Relaxed structures from a DFT study of WCl5 adsorbed on bare β-Ga2O3(010)

They can include metastable forms and reference structures, such as a clean host or a free molecule. Learned potentials proposed many of the starting structures, and made any amorphous part.

A slab (Cl5Ga48O72W, net moment 1 μB), relaxed in r2SCAN+rVV10 with the first 40 atoms held:
126
Lattice="11.595 0 0 -2.9132 11.8541 0 0 0 29" pbc="T T F"
O 1.456 0.069 5.014
O 7.253 0.069 5.014
O 1.499 3.641 5.036
O 7.296 3.641 5.036
O 4.134 3.983 5
O 9.931 3.983 5
O -1.263 7.878 5.001
O 4.535 7.878 5.001
O 1.372 8.219 5.035
O 7.17 8.219 5.035
O 1.415 11.791 5.014
O 7.213 11.791 5.014
Ga 1.415 1.8 5.404
Ga 7.213 1.8 5.404
Ga -0.049 4.481 5.366
Ga 5.748 4.481 5.366
Ga 2.92 7.38 5.366
Ga 8.718 7.38 5.366
Ga 1.456 10.06 5.404
Ga 7.253 10.06 5.404
Ga 4.34 0.983 6.488
Ga 10.137 0.983 6.488
Ga 3.006 4.064 6.47
Ga 8.803 4.064 6.47
Ga -0.135 7.796 6.471
Ga 5.663 7.796 6.471
Ga -1.469 10.877 6.488
Ga 4.329 10.877 6.488
O 0.099 5.854 6.574
O 5.896 5.854 6.574
O 2.772 6.006 6.574
O 8.57 6.006 6.574
O 0.068 2.008 6.723
O 5.866 2.008 6.723
O 2.818 2.07 6.684
O 8.616 2.07 6.684
O 0.053 9.79 6.684
O 5.85 9.79 6.684
O 2.803 9.852 6.723
O 8.6 9.852 6.723
O 4.205 4.07 8.045
O -1.315 7.783 8.047
O 4.284 0.007 8.084
O 10.102 0.025 8.114
O 1.572 3.875 8.133
O 7.359 3.872 8.127
O 9.985 4.06 8.056
O 4.478 7.787 8.058
O 1.306 7.986 8.121
O 7.103 7.978 8.12
O -1.423 11.842 8.121
O 4.377 11.852 8.091
Ga 1.324 1.896 8.213
Ga 7.138 1.903 8.244
Ga 0.007 4.91 8.189
Ga 5.823 4.931 8.196
Ga 2.857 6.948 8.191
Ga 8.659 6.943 8.194
Ga 1.539 9.953 8.246
Ga 7.335 9.963 8.245
Ga 3.041 4.057 9.523
Ga -0.14 7.83 9.543
Ga 4.336 0.999 9.598
Ga 10.122 1.027 9.648
O 2.782 2.073 9.645
Ga 8.801 4.013 9.556
Ga 5.661 7.841 9.551
Ga 4.353 10.843 9.605
O 0.148 1.886 9.737
O 5.943 1.85 9.74
O 8.57 2.05 9.659
O 0.054 5.923 9.689
O 2.825 5.94 9.707
O 5.81 5.931 9.714
O 8.603 5.911 9.688
O 0.096 9.808 9.668
O 5.898 9.794 9.652
O 2.722 10.011 9.738
O 8.537 9.965 9.72
Ga -1.456 10.839 9.667
O -1.404 7.864 11.021
O 7.282 3.854 11.123
O 10.052 3.948 11.073
O 4.223 3.951 11.073
O 1.343 7.993 11.098
O 4.401 7.959 11.088
O 7.161 7.969 11.113
O 10.101 0.01 11.229
O 4.179 0.053 11.198
Ga 1.449 1.888 11.151
O 1.423 3.845 11.187
O 4.47 11.766 11.241
Ga 7.07 1.868 11.345
Ga 5.776 4.947 11.318
Ga -0.053 5.009 11.312
Ga 2.869 6.93 11.31
Ga 8.674 6.86 11.305
Ga 7.46 9.912 11.332
Ga 1.512 9.97 11.327
O -1.432 11.848 11.265
Ga 2.874 4.145 12.397
Ga 8.729 4.084 12.403
Ga 5.76 7.715 12.401
Ga -0.102 7.777 12.375
Ga 4.295 10.331 12.395
Ga 4.322 1.355 12.465
O 2.765 2.246 12.609
O 8.559 2.233 12.644
Ga 9.87 1.018 12.694
O 0.022 9.598 12.691
Ga -1.46 10.665 12.724
O 5.91 1.935 12.807
O 8.639 5.822 12.781
O 2.863 5.879 12.775
O -0.014 6.047 12.789
O 5.77 5.989 12.793
O 5.861 9.546 12.781
O 2.663 9.925 12.786
O 8.579 9.857 12.771
O 0 1.888 13.018
Cl 1.911 0.132 14.598
Cl 9.996 0.224 14.757
W 0.254 2.091 14.811
Cl 1.859 3.702 15.022
Cl 10.222 3.712 14.986
Cl 0.228 1.518 17.01

A slab (Cl5Ga48O72W, net moment 1 μB), relaxed in r2SCAN+rVV10 with the first 40 atoms held:
126
Lattice="11.595 0 0 -2.9132 11.8541 0 0 0 29" pbc="T T F"
O 1.456 0.069 5.014
O 7.253 0.069 5.014
O 1.499 3.641 5.036
O 7.296 3.641 5.036
O 4.134 3.983 5
O 9.931 3.983 5
O -1.263 7.878 5.001
O 4.535 7.878 5.001
O 1.372 8.219 5.035
O 7.17 8.219 5.035
O 1.415 11.791 5.014
O 7.213 11.791 5.014
Ga 1.415 1.8 5.404
Ga 7.213 1.8 5.404
Ga -0.049 4.481 5.366
Ga 5.748 4.481 5.366
Ga 2.92 7.38 5.366
Ga 8.718 7.38 5.366
Ga 1.456 10.06 5.404
Ga 7.253 10.06 5.404
Ga 4.34 0.983 6.488
Ga 10.137 0.983 6.488
Ga 3.006 4.064 6.47
Ga 8.803 4.064 6.47
Ga -0.135 7.796 6.471
Ga 5.663 7.796 6.471
Ga -1.469 10.877 6.488
Ga 4.329 10.877 6.488
O 0.099 5.854 6.574
O 5.896 5.854 6.574
O 2.772 6.006 6.574
O 8.57 6.006 6.574
O 0.068 2.008 6.723
O 5.866 2.008 6.723
O 2.818 2.07 6.684
O 8.616 2.07 6.684
O 0.053 9.79 6.684
O 5.85 9.79 6.684
O 2.803 9.852 6.723
O 8.6 9.852 6.723
O 4.201 4.05 8.017
O 4.482 7.814 8.039
O 4.294 0.023 8.111
O 10.091 0.001 8.081
O 1.569 3.879 8.08
O 7.356 3.872 8.11
O 9.969 4.087 8.074
O -1.31 7.783 8.085
O 1.303 8.002 8.127
O 7.12 7.982 8.139
O -1.434 11.816 8.132
O 4.376 11.827 8.137
Ga 1.344 1.879 8.211
Ga 0.011 4.903 8.19
Ga 5.806 4.901 8.168
Ga 8.67 6.918 8.211
Ga 2.861 6.978 8.162
Ga 1.552 9.974 8.242
Ga 7.351 9.953 8.241
Ga 7.135 1.879 8.256
Ga 3.008 4.046 9.479
Ga 8.744 4.009 9.542
Ga 5.649 7.832 9.537
Ga 4.325 1.028 9.647
Ga 10.153 1.049 9.551
O 2.779 2.085 9.622
O 8.605 2.089 9.628
O 2.768 5.919 9.623
O 5.85 5.938 9.645
Ga -0.119 7.819 9.582
O 5.939 1.882 9.739
O 0.133 1.981 9.68
O -0.026 5.891 9.718
O 8.675 5.91 9.748
O 0.117 9.805 9.699
O 5.903 9.824 9.694
Ga -1.456 10.813 9.698
Ga 4.359 10.895 9.732
O 2.751 10.003 9.759
O 8.491 10.008 9.758
O 4.23 3.998 10.972
O 4.358 7.833 10.995
O 1.476 3.892 11.084
O 7.24 3.905 11.081
O -1.349 7.942 11.127
O 7.104 7.924 11.106
O 1.354 7.958 11.067
O 4.202 0.041 11.21
O 1.535 0.068 11.177
Ga 1.443 1.972 11.182
Ga 2.836 6.838 11.239
Ga 1.529 9.999 11.228
O 7.366 0.047 11.305
O 10.105 0.299 11.273
O 10.047 3.788 11.263
Ga -0.04 4.942 11.317
Ga 5.724 5.018 11.254
Ga 8.688 6.972 11.314
Ga 7.242 9.839 11.291
Ga 6.899 1.932 11.433
Ga 10.03 1.996 12.171
Ga 2.956 4.102 12.346
Ga 5.588 7.732 12.407
Ga -2.723 11.715 12.42
Ga 8.49 4.268 12.471
Ga -0.051 7.685 12.461
O 2.762 2.306 12.635
O 5.754 9.554 12.577
Ga 4.185 1.138 12.721
O 2.83 5.82 12.727
O 8.446 10.05 12.684
O 0.134 1.698 12.761
O 5.724 1.995 12.81
O -0.033 5.942 12.795
O 5.767 5.994 12.77
O 8.664 5.971 12.814
O 8.441 2.469 12.864
O 0.554 9.407 12.887
O 2.777 10.327 12.906
Ga 4.569 10.912 12.884
W 1.757 9.646 14.414
Cl 0.347 11.793 14.419
Cl 3.375 8.014 14.501
Cl 8.17 0.023 14.659
Cl 0.247 8.091 15.293
Cl 2.444 10.61 16.321

A slab (Cl5Ga48O72W, net moment 1 μB), relaxed in r2SCAN+rVV10 with the first 40 atoms held:
126
Lattice="11.595 0 0 -2.9132 11.8541 0 0 0 29" pbc="T T F"
O 1.456 0.069 5.014
O 7.253 0.069 5.014
O 1.499 3.641 5.036
O 7.296 3.641 5.036
O 4.134 3.983 5
O 9.931 3.983 5
O -1.263 7.878 5.001
O 4.535 7.878 5.001
O 1.372 8.219 5.035
O 7.17 8.219 5.035
O 1.415 11.791 5.014
O 7.213 11.791 5.014
Ga 1.415 1.8 5.404
Ga 7.213 1.8 5.404
Ga -0.049 4.481 5.366
Ga 5.748 4.481 5.366
Ga 2.92 7.38 5.366
Ga 8.718 7.38 5.366
Ga 1.456 10.06 5.404
Ga 7.253 10.06 5.404
Ga 4.34 0.983 6.488
Ga 10.137 0.983 6.488
Ga 3.006 4.064 6.47
Ga 8.803 4.064 6.47
Ga -0.135 7.796 6.471
Ga 5.663 7.796 6.471
Ga -1.469 10.877 6.488
Ga 4.329 10.877 6.488
O 0.099 5.854 6.574
O 5.896 5.854 6.574
O 2.772 6.006 6.574
O 8.57 6.006 6.574
O 0.068 2.008 6.723
O 5.866 2.008 6.723
O 2.818 2.07 6.684
O 8.616 2.07 6.684
O 0.053 9.79 6.684
O 5.85 9.79 6.684
O 2.803 9.852 6.723
O 8.6 9.852 6.723
O 9.993 4.068 8.046
O -1.324 7.795 8.028
O 4.479 7.806 8.046
O 4.298 0.038 8.126
O 1.564 3.851 8.139
O 7.373 3.87 8.111
O 4.183 4.043 8.057
O 1.322 8.005 8.124
O 7.088 7.98 8.091
O -1.42 11.838 8.111
O 4.38 11.835 8.108
O 10.1 0.056 8.152
Ga 1.323 1.887 8.197
Ga 7.151 1.888 8.239
Ga 0.017 4.905 8.181
Ga 5.809 4.89 8.183
Ga 2.867 6.955 8.177
Ga 8.647 6.951 8.186
Ga 1.554 9.989 8.248
Ga 7.314 9.985 8.223
Ga 8.805 4.049 9.534
Ga -0.136 7.837 9.496
Ga 5.679 7.802 9.526
Ga 3.02 4.037 9.558
O 0.102 9.799 9.648
Ga -1.472 10.8 9.625
Ga 4.374 1.004 9.697
Ga 10.118 1.018 9.739
O 0.166 1.851 9.749
O 5.959 1.885 9.724
O 2.794 2.036 9.65
O 8.583 2.073 9.682
O 0.096 5.943 9.665
O 2.811 5.918 9.661
O 5.762 5.875 9.698
O 8.626 5.952 9.695
O 5.921 9.827 9.67
O 8.507 9.964 9.69
Ga 4.371 10.858 9.662
O 2.733 10.046 9.769
O 10.066 3.987 11.031
O -1.316 7.865 11.002
O 4.394 7.929 10.998
O 7.088 7.913 10.996
Ga 1.52 1.792 11.07
O 1.463 3.825 11.145
O 4.154 3.911 11.146
O 7.284 3.911 11.098
O 1.439 8.049 11.144
O 7.47 0.003 11.233
Ga 2.904 6.9 11.239
O 4.103 0.027 11.25
Ga 7.1 1.958 11.314
Ga 5.714 4.915 11.32
Ga -0.013 4.99 11.264
Ga 8.683 6.984 11.3
Ga 7.337 9.896 11.264
Ga 1.523 9.984 11.293
O -1.482 11.739 11.26
O 10.173 0.089 11.407
Ga 8.729 4.218 12.344
Ga 5.709 7.683 12.328
Ga -0.016 7.722 12.357
Ga 2.824 4.154 12.473
O 8.581 9.465 12.534
Ga -1.524 10.402 12.57
O 5.906 1.92 12.701
O 8.618 2.419 12.71
O 2.883 5.93 12.724
O 5.828 9.496 12.66
O 0.097 9.558 12.706
Ga 4.504 10.716 12.698
O 2.363 2.108 12.755
O 8.691 5.934 12.77
O 0.036 5.994 12.765
O 5.78 5.975 12.78
Ga 4.892 0.499 12.873
Ga 9.802 1.096 12.891
O 2.706 10.559 12.894
O -0.199 1.799 13.708
W 1.427 1.738 14.433
Cl 5.68 11.818 14.442
Cl -1.866 11.212 14.689
Cl 2.129 3.961 14.777
Cl 3.833 0.795 14.874
Cl 1.216 1.702 16.728
